Simulation summary

When a neutral indium monovacancy (V$_{\mathrm{In}}$) (site 3 of 3) in AlIn$_{5}$As$_{6}$ (P$\bar{1}$) (36-atom supercell) is calculated with HISS, the mean density of states in a window of roughly ±0.4 eV centred on E$_{F}$ is 0.342 states/eV per atom.
We ran r2SCAN on a neutral germanium monovacancy (V$_{\mathrm{Ge}}$) (10-fold site) in Ni$_{2}$PdGe$_{4}$ (R$\bar{3}$m) (28-atom supercell) and found that its mean density of states in a window of roughly ±0.4 eV centred on E$_{F}$ is 0.339 states/eV per atom.
We ran r2SCAN on a neutral C vacancy (site 2 of 6) in GeSi3C3Sn (P3m1) (48-atom cell) and found that its mean density of states in a window of roughly ±0.4 eV centred on E$_{F}$ is 0.117 states/eV per atom.
We ran r2SCAN+SOC on a neutral gold monovacancy (V$_{\mathrm{Au}}$) in ordered Mg$_{1.5}$Zn$_{0.5}$Au (P4/mmm) (24-atom supercell) and found that its mean density of states in a window of roughly ±0.4 eV centred on E$_{F}$ is 0.285 states/eV per atom.
When Ti2In5 (P4/mbm) is calculated with r2SCAN+rVV10, the mean density of states in a window of roughly ±0.4 eV centred on E$_{F}$ is 0.617 states/eV per atom.
We ran r2SCAN on a substitutional lead impurity at the bismuth site (Pb$_{\mathrm{Bi}}$) in BiGa$_{5}$Sr$_{5}$ (P$\bar{6}$m2) (substituted fraction x = 1/4) and found that its mean density of states in a window of roughly ±0.4 eV centred on E$_{F}$ is 0.245 states/eV per atom.
We ran PBEsol on a substitutional zinc impurity at the palladium site (Zn$_{\mathrm{Pd}}$) in PdPtCa$_{2}$ (P4/mmm) (substituted fraction x = 1/8) and found that its mean density of states in a window of roughly ±0.4 eV centred on E$_{F}$ is 0.304 states/eV per atom.
When a neutral zinc monovacancy (V$_{\mathrm{Zn}}$) (8-fold site) in Zn$_{4}$CuMg$_{5}$ (P4/mmm) (40-atom supercell) is calculated with rev-vdW-DF2, the mean density of states in a window of roughly ±0.4 eV centred on E$_{F}$ is 0.294 states/eV per atom.
When a neutral arsenic monovacancy (V$_{\mathrm{As}}$) in Pd$_{2}$Sc$_{5}$As (Fmmm) (32-atom supercell) is calculated with r2SCAN, the mean density of states in a window of roughly ±0.4 eV centred on E$_{F}$ is 0.876 states/eV per atom.
We ran PBEsol on a neutral silver monovacancy (V$_{\mathrm{Ag}}$) (site 3 of 3) in Ag$_{3}$PdLa$_{4}$ (Pmm2) (32-atom supercell) and found that its mean density of states in a window of roughly ±0.4 eV centred on E$_{F}$ is 1.056 states/eV per atom.
We ran r2SCAN+SOC on Rh$_{3}$Ti (Pm$\bar{3}$m) and found that its mean density of states in a window of roughly ±0.4 eV centred on E$_{F}$ is 0.857 states/eV per atom.
We ran HISS on a substitutional molybdenum impurity at the niobium site (Mo$_{\mathrm{Nb}}$) in Nb$_{2}$Ta$_{6}$Ti (P$\bar{3}$m1) (substituted fraction x = 1/8) and found that its mean density of states in a window of roughly ±0.4 eV centred on E$_{F}$ is 0.968 states/eV per atom.
We ran HSE06 on a substitutional gold impurity at the platinum site (Au$_{\mathrm{Pt}}$) (site 2 of 4) in ZnPt$_{9}$Hf$_{2}$ (P4/mmm) (substituted fraction x = 1/18) and found that its mean density of states in a window of roughly ±0.4 eV centred on E$_{F}$ is 0.343 states/eV per atom.
When a neutral gold-on-silver antisite defect (Au$_{\mathrm{Ag}}$) in Ag$_{3}$AuBa$_{8}$ (R$\bar{3}$m) (24-atom supercell) is calculated with r2SCAN+D4+SOC, the mean density of states in a window of roughly ±0.4 eV centred on E$_{F}$ is 1.011 states/eV per atom.
We ran WC on WTa$_{2}$B$_{6}$ (R$\bar{3}$m) and found that its mean density of states in a window of roughly ±0.4 eV centred on E$_{F}$ is 0.364 states/eV per atom and its mixing enthalpy with respect to P6/mmm TaB$_{2}$ and P6/mmm WB$_{2}$ is 2.735 meV per atom.
When a substitutional gallium impurity at the aluminum site (Ga$_{\mathrm{Al}}$) (site 1 of 3) in Al$_{5}$Ag (P4/mmm) (substituted fraction x = 1/20) is calculated with r2SCAN, the mean density of states in a window of roughly ±0.4 eV centred on E$_{F}$ is 0.348 states/eV per atom.
When a substitutional iodine impurity at the sulfur site (I$_{\mathrm{S}}$) (3-fold site) in Bi$_{3}$S$_{4}$ (R$\bar{3}$m) (substituted fraction x = 1/16) is calculated with r2SCAN+SOC, the mean density of states in a window of roughly ±0.4 eV centred on E$_{F}$ is 0.326 states/eV per atom.
We ran PBEsol on a neutral zirconium-on-tin antisite defect (Zr$_{\mathrm{Sn}}$) in Sn$_{2}$CoZr$_{6}$ (P$\bar{6}$2m) (27-atom supercell) and found that its mean density of states in a window of roughly ±0.4 eV centred on E$_{F}$ is 1.026 states/eV per atom.
We ran mTASK on a substitutional gallium impurity at the zinc site (Ga$_{\mathrm{Zn}}$) (next to 4 Al, 4 Hf and 4 Zn) in Al$_{3}$Zn$_{3}$Hf$_{2}$ (Pmmm) (substituted fraction x = 1/12) and found that its mean density of states in a window of roughly ±0.4 eV centred on E$_{F}$ is 0.243 states/eV per atom.
When WV$_{5}$Ta$_{4}$C$_{5}$ (P3m1) is calculated with HSEsol, the mean density of states in a window of roughly ±0.4 eV centred on E$_{F}$ is 0.292 states/eV per atom.
We ran PBEsol on a substitutional molybdenum impurity at the scandium site (Mo$_{\mathrm{Sc}}$) (11-fold site) in ordered Sc$_{2}$Te$_{0.5}$Se$_{0.5}$ (P2$_{1}$/m) (substituted fraction x = 1/16) and found that its mean density of states in a window of roughly ±0.4 eV centred on E$_{F}$ is 0.918 states/eV per atom.
When GaFe3 (Fm-3m) is measured, the ordered moment is 2.18 μB (for Fe, 298 K, site D). When D03 GaFe$_{3}$ is calculated with r2SCAN, the mean density of states in a window of roughly ±0.4 eV centred on E$_{F}$ is 0.747 states/eV per atom, the near-E$_{F}$ spin polarization is -55.61 % and the largest local spin magnetic moment μ$_{spin}$ is 2.719 μ_B.
When Ag$_{2}$NbHfGe$_{4}$ (Imma) is calculated with r2SCAN+D3(BJ)-ATM, the mean density of states in a window of roughly ±0.4 eV centred on E$_{F}$ is 0.230 states/eV per atom.
When SnZnSc (Pnma) is calculated with HSEsol, the mean density of states in a window of roughly ±0.4 eV centred on E$_{F}$ is 0.423 states/eV per atom.
When Sc4Ir7Ge6 (Im-3m) is calculated with rev-vdW-DF2, the mean density of states in a window of roughly ±0.4 eV centred on E$_{F}$ is 0.412 states/eV per atom.
When Zn$_{2}$RhTi$_{3}$ (P4mm) is calculated with optB86b-vdW, the mean density of states in a window of roughly ±0.4 eV centred on E$_{F}$ is 0.799 states/eV per atom.
When a substitutional nickel impurity at the palladium site (Ni$_{\mathrm{Pd}}$) (site 1 of 7) in Pd$_{13}$Mo$_{3}$ (Amm2) (substituted fraction x = 1/26) is calculated with PBEsol, the mean density of states in a window of roughly ±0.4 eV centred on E$_{F}$ is 0.925 states/eV per atom.
When a neutral Pd vacancy (4-fold site) in Pd2P (P31m) (27-atom cell) is calculated with LDA, the mean density of states in a window of roughly ±0.4 eV centred on E$_{F}$ is 0.525 states/eV per atom.
When SnW$_{2}$Ta (Ama2) is calculated with r2SCAN-L, the mean density of states in a window of roughly ±0.4 eV centred on E$_{F}$ is 0.445 states/eV per atom and the mixing enthalpy with respect to Pm$\bar{3}$n W$_{3}$Sn and Pm$\bar{3}$n Ta$_{3}$Sn is -71.22 meV per atom.
We ran r2SCAN on NbRbKBr$_{2}$I$_{4}$ (C2) and found that its mean density of states in a window of roughly ±0.4 eV centred on E$_{F}$ is 0.751 states/eV per atom and its mixing enthalpy with respect to C2/m Rb$_{2}$NbBr$_{2}$I$_{4}$ and C2/m K$_{2}$NbBr$_{2}$I$_{4}$ is 0.897 meV per atom.
We ran LDA on Zn$_{8}$LaCa$_{3}$ (P3) and found that its mean density of states in a window of roughly ±0.4 eV centred on E$_{F}$ is 0.519 states/eV per atom.
When a neutral silver monovacancy (V$_{\mathrm{Ag}}$) in InCu$_{4}$Ag (F$\bar{4}$3m) (24-atom supercell) is calculated with LDA, the mean density of states in a window of roughly ±0.4 eV centred on E$_{F}$ is 0.352 states/eV per atom.